Calculated properties

NbSTe (P3m1), ordered, space group P3m1, 20% unlike pairs
functional: PBE+D3(BJ)
formation enthalpy: -0.79 eV/atom